Computed values

crystal & symmetry & case & functional & remark & result & measured \\
\hline
Si$_5$C$_3$Ge$_2$ & I$\bar{4}$m2, no. 119 & (001) biaxial strain, ε = +1.6% & HISS & - & volume 14.0 Å3/atom & - \\
La2Cu & R-3m & - & HSE06 hybrid DFT & - & calculated band-gap energy 0.00 eV & - \\
MgZn$_4$SSe$_4$ & I$\bar{4}$m2, no. 119 & -2% [001] uniaxial strain & DFT-LDA & - & ΔE vs. the undeformed cell 1.277 meV atom⁻¹; stress along the uniaxial loading direction (positive for tension) -0.895 GPa & - \\
Cd$_5$S$_4$Te & I$\bar{4}$m2, no. 119 & - & HSE06 hybrid DFT & - & calculated band-gap energy 1.34 eV & CdS0.8Te0.2 (alloy): optical gap = 2.0 eV (film, direct allowed transition, Tauc plot) \\
BeMgCd$_2$Te$_4$ & P$\bar{4}$2m, no. 111 & - & DFT (PBEsol) & - & direction-averaged optical dielectric constant 7.681; orientationally averaged refractive index in the long-wavelength limit 2.772; birefringence Δn (n$_e$ − n$_o$) 0.021 & - \\
indium oxide & C2/m, no. 12 & +1.5% [100] uniaxial strain & HSE06 hybrid DFT & - & calculated direct gap E$_g$,dir 2.253 eV; ΔE vs. the undeformed cell 0.790 meV atom⁻¹; stress along the uniaxial loading direction (positive for tension) 1.354 GPa & unstrained In2O3 (Ia-3): optical gap = 3.7 eV \\
LiZnPSe$_4$ & I$\bar{4}$, no. 82 & - & EV93 & - & harmonic mean of the directional hole effective masses 0.870 m_0 & - \\
LaLuCu$_2$O$_2$Te$_2$ & P4mm, no. 99 & - & PBEsol+U & - & min. optical phonon freq. at Γ (imag. as negative) 49.60 cm-1; direction-averaged optical dielectric constant 8.746; orientationally averaged refractive index in the long-wavelength limit 2.957 & - \\
NbW$_2$Mo$_9$ & Immm, no. 71 & +1.5% biaxial strain in (010), no Poisson relaxation & r2SCAN meta-GGA & - & min. optical phonon freq. at Γ (imag. as negative) 132.6 cm-1 & - \\
GaBr$_2$I & C2/m, no. 12 & external pressure of 2 GPa & DFT-LDA & - & volume 30.3 Å3/atom & - \\
Sn$_2$ZnO$_3$ & P2$_1$/m, no. 11 & - & HSE06 hybrid DFT & - & ΔE$_f$ -1.15 eV per atom & - \\
Sn$_2$HfSiO$_8$ & Cmmm, no. 65 & - & PET-OMAD-S (machine-learned potential) & without LO-TO splitting & top zone-centre optical mode 791 cm-1 & - \\